compound & symmetry & system & theory & remark & result \\
\hline
SiH3CH3_ads on molybdenum (110) & - & - & detailed balance with unit sticking on r²SCAN+rVV10//rev-vdW-DF2 & the same calculation in rev-vdW-DF2 missed its lab check on binding energies; some starts fell apart, so it may be short-lived & lg(k_des/s⁻¹) at T = 200 °C -8.0; lg(k_des/s⁻¹) at T = 300 °C -3.7; lg(k_des/s⁻¹) at T = 400 °C -0.8 \\
InCl3 on the (0001) face of low-quartz SiO2 bearing 9.7 geminal silanol groups per nm² & - & intact molecule, surface coverage 0.70 nm^-2 & r²SCAN+rVV10 & - & sum of the net atomic Bader charges over the adsorbate -0.04 e; vacuum level shift ΔE_vac due to adsorption 0.43 eV \\
Cu (111), bare & - & reaction HfCp(NMe2)3 → C11H22HfN3* + H* (by C-H scission; HfCp(NMe2)3 = (cyclopentadienyl)tris(dimethylamido)hafnium) at a full inhibitor layer of 1,3-dimethylimidazol-2-ylidene (bound by IMe → C5H7N2* + ½ H2; 3.4 per nm²), 1.48 nm² slab cell, gas phase at 10 Pa & transition-state theory on rev-vdW-DF2//r²SCAN+rVV10 & not checked against measurements; a product has no bond to the surface, and might desorb; assumes that the H is carried off; the inhibitors move aside, over an unknown barrier; with estimated vibrations & log10 of the net rate per site in s⁻¹ at 150 °C, ignoring competing reactions -16.9; log10 of the net rate per site in s⁻¹ at 250 °C, ignoring competing reactions -14.2; log10 of the net rate per site in s⁻¹ at 350 °C, ignoring competing reactions -12.3 \\
V_O near the a-Y2O3/a-SiO2 interface & - & 1.3 Å into the amorphous Y2O3 from interface 1, total charge +1, reaction: H in the O vacancy → the vacancy + H on a nearby anion & HISS & one path at one site in one model; not checked against measurements & forward reaction barrier 2.96 eV; E_a,rev 0.21 eV; total-energy change from initial to final state 2.75 eV \\
dissociation of adsorbed Ru(CH2) into Ru* and CH2* on Ru(0001) & - & - & harmonic transition-state theory on optB88-vdW//rev-vdW-DF2 & the same calculation in rev-vdW-DF2 missed its lab check on barriers & log10 of the forward rate coefficient in s⁻¹ at 200 °C 10.7; log10 of the forward rate coefficient in s⁻¹ at 300 °C 11.1; log10 of the forward rate coefficient in s⁻¹ at 400 °C 11.3; base-10 logarithm of the per-site reverse rate constant in s⁻¹ at 300 °C and unit coverages 9.5 \\
gas-phase dissociative electron attachment e⁻ + SnHMe2 → SnHMe + CH3⁻ & - & - & r²SCAN-D4//ωB97X-D3(BJ) & not checked against measurements & 0 K thermochemical limit for the reaction 1.80 eV \\
otherwise Br-covered Si(001)-2×1 & - & reaction SiH3CH3(g) → SiH2CH3* + H* (dissociative adsorption) at the two atoms of one dimer (bare Si and bare Si), 2.36 nm² cell & transition-state theory on HSE06-D3(BJ)//r²SCAN+rVV10 & r2SCAN+rVV10 missed its lab check on barriers & log₁₀ of the first-order rate constant for reaction from the adsorbed state, in s⁻¹, at 1000 °C 11.5 \\
amorphous In-Ga-Zn oxide (In:Ga:Zn = 3:1:2) & - & Zn atom (bonded to 5 O; 3.46 Å from the defect) at an O vacancy holding two H (charge +2; as one H on metal and a hydroxyl; the missing O was bonded to 2 In and 1 Ga; nearest metals In at 2.1 Å, In at 2.4 Å, Ga at 2.4 Å, Ga at 3.2 Å and Zn at 3.5 Å) & r2SCAN meta-GGA & such values missed their lab check; a learned potential made the glass & nuclear quadrupole coupling constant C_Q of ⁶⁷Zn 21.9 MHz; asymmetry parameter η of the electric field gradient tensor 0.83 \\
aqueous cleavage of the Si-N bond of Si(NH2)3-NH2 (a cluster model of silicon nitride) by H2O2 (keeping its O-O bond) & - & 3 added explicit waters, c(etchant) = 1 mol/L, along the associative path & PBE0-D3(BJ)/SMD//B3LYP-D4 & this method missed its lab check; the change with temperature is unreliable; ωB97M-V's Si-N barriers are far below those from measured etch rates & base-10 logarithm of the per-bond Eyring rate in s⁻¹ at 80 °C and an etchant concentration of 1 mol L⁻¹ 4.1 \\
wurtzite ZnO & P63mc & Cr on Zn's site, charge +2, spin 1, about C3v symmetry, nucleus: Cr with 4 O at 1.78 to 1.79 Å, part of the defect and with the most spin & HSE06 hybrid DFT & transition-metal guests' couplings missed their lab check; the orbital term is left out, and may be large & ⁵³Cr isotropic hyperfine parameter a 22.9 MHz; anisotropic hyperfine constant b of ⁵³Cr (A∥ = a + 2b) -1.51 MHz \\
reaction TiCpCl3* + SiH3* → TiCpCl2* + SiH3Cl* on Si-terminated TiSi(210) (axes b < c < a) & - & - & r²SCAN+rVV10//rev-vdW-DF2 & the same calculation in rev-vdW-DF2 missed its lab check & activation barrier from reactants adsorbed at infinite separation 0.25 eV \\
W (110), bare & - & WCl5 adsorbed on a full inhibitor layer of bis(dimethylamino)dimethylsilane (bound by SiMe2(NMe2)2 → SiC4H12N* + C2H6N*; 1.3 per nm²), 1.48 nm² slab cell, gas phase at 10 Pa & transition-state theory on r²SCAN+rVV10 & not checked against measurements; it binds more strongly between the inhibitors; the adsorbed precursor is ionized, so this holds only at about one per cell; with estimated vibrations & log10 θ_eq of the intact molecule at 400 °C, neglecting reactions -2.9 \\
gas-phase reaction WOCl4 + H2 → W(O)HCl3 + HCl & - & - & transition-state theory on ωB97M-V//PBE0-D3(BJ) & not checked against measurements & log10 of the rate per molecule in s⁻¹ at a co-reactant partial pressure of 100 Pa and 200 °C -13.2; log10 of the rate per molecule in s⁻¹ at a co-reactant partial pressure of 100 Pa and 300 °C -10.2; log10 of the rate per molecule in s⁻¹ at a co-reactant partial pressure of 100 Pa and 400 °C -8.0 \\
hafnon (HfSiO4) & - & H–N defect pair (H_i–N_O), charge -1, spin 1/2, about C1 symmetry, nucleus: O with 1 Si at 1.60 Å and 2 Hf at 2.18 to 2.22 Å, 2.18 Å from the atom with the most spin & DD-PBE0 on HSE06 geometries & this charge is never the stable one; the sign means little, as η is near 1 & nuclear quadrupole coupling constant of ¹⁷O 2.94 MHz \\
polar orthorhombic (Pca21) ZrO2 with Ca on 3.12% of the cation sites and compensating vacancies on 1.56% of the O sites & - & (001) layer biaxially strained by -2%, one Zr31CaO63 quasirandom cell, no configurational averaging & r²SCAN+rVV10 & - & average Bader charge per Ca atom 1.57 e; average Bader charge per Zr atom 2.68 e; average Bader charge per O atom -1.34 e \\
uncovered Pd(111) surface & - & etch step CF4(g) → CF3 (on 1 Pd) + F (on 3 Pd) (CF4 breaking its C-F bond), lateral cell area of 1.05 nm² & transition-state theory on RPBE//r²SCAN+rVV10 & not checked against measurements; its electronic state is in doubt & log10 of the rate of passing over the activation barrier in s⁻¹ per available site, gas reactant at 1 Torr, 25 °C -40.8; log10 of the rate of passing over the activation barrier in s⁻¹ per available site, gas reactant at 1 Torr, 250 °C -21.3; log10 of the rate of passing over the activation barrier in s⁻¹ per available site, gas reactant at 1 Torr, 600 °C -10.6 \\
β-Si3N4 & - & P–B defect pair (P_Si–B_Si), minimum-energy configuration at every charge state & r2SCAN meta-GGA & not checked against measurements & Ω_rel for q = +1 with E_F at the valence-band maximum -9.8 Å3; V_rel (q = +1, E_F = CBM) -7.5 Å3 \\
CH3CHCH2_ad → CH3CCH2_ad + H_ad on Al-terminated γ-TiAl (110) & - & - & optB88-vdW//rev-vdW-DF2 & not checked against measurements & ΔE_r (each adsorbed species calculated separately) -0.36 eV \\
hydroxylated rutile SnO2(110), with 4.7 terminal OH and 4.7 bridging OH per nm² & - & reaction O-H* + O-InMe2* → (O)2InMe* + CH4 (later ligand exchange; following O-H* + InMe3 → O-InMe2* + CH4; the grafted In is bonded to one O and one OH of the surface), 1.29 nm² cell & transition-state theory on ωB97M-V//r²SCAN+rVV10 & r2SCAN+rVV10 missed its lab check on barriers; sensitive to the slab's thickness & log10 of the rate constant in s⁻¹ at 100 °C -3.3; log10 of the rate constant in s⁻¹ at 200 °C 0.2; log10 of the rate constant in s⁻¹ at 300 °C 2.5; log10 of the rate constant in s⁻¹ at 400 °C 4.1 \\
gas-phase dissociative ionization e⁻ + SnEtCl2 → SnEtCl⁺ + Cl + 2 e⁻ & - & - & CCSD(T)//ωB97X-D3(BJ) & not checked against measurements & 0 K thermochemical limit for the reaction 10.75 eV \\
the (112) twin boundary in C54 TiSi2 & - & with a the shortest axis and c the longest & r²SCAN + Landauer transport & this method missed its lab check on pure metals' clean boundaries & specific resistance (resistance × area) 1.56 fΩ m²; electron reflection coefficient R (mean) 49.3 %; Landauer G/A 0.3152 ×10¹⁵ S/m² \\
vanadium–rhenium neutral-atom pair in isolation & - & lowest-energy electronic solution found, classical scattering integral over the repulsive part of the pair potential, energy as E_CM & scalar-relativistic LDA & not checked against measurements & diffusion cross-section Q⁽¹⁾ at E = 100 eV 3.77 Å²; diffusion cross-section Q⁽¹⁾ at E = 300 eV 2.55 Å²; diffusion cross-section Q⁽¹⁾ at E = 1000 eV 1.50 Å²; diffusion cross-section Q⁽¹⁾ at E = 3000 eV 0.819 Å² \\
wurtzite GaN & - & Sb incorporated on the N sublattice, charge state +1, total spin 1/2, approximate point group C1 & r²SCAN on HSE06 geometries & - & spin population summed over all Ga atoms 0.16 electrons; spin population summed over all N atoms 0.47 electrons; spin population summed over all Sb atoms 0.37 electrons \\
(-111) face of bare monoclinic ZrO2 & - & ordered monolayer of the thiol C4H10S (R-SH → RS* + H*, R = butyl, H* on a surface anion), surface density 2.25 molecules per nm², 1 in each cell & rev-vdW-DF2 & not checked against measurements & reaction energy per molecule relative to the uncoated surface and gas-phase molecules (negative = favorable) -1.72 eV; area-normalized reaction energy with respect to the uncoated substrate and the vapor (negative values favorable) -3.9 eV/nm² \\